First-principles data

Compound & Symmetry & Theory & Color coordinate L* & a* (CIELAB colour) & b* & Chroma C* \\
\hline
CuRh$_3$Y$_2$Si$_4$ & P$\bar{4}$m2 & r2SCAN meta-GGA & 75 & 3 & 9 & 10 \\
Ga$_2$Pt$_5$Sr & Immm & r2SCAN meta-GGA & 81 & 0.00 & -2 & 2 \\
Au$_5$Hf & C2/m & r2SCAN meta-GGA & 74 & 3 & 2 & 4 \\
Zn$_{11}$PdCa & C2/m & r2SCAN meta-GGA & 87 & 2 & 3 & 3 \\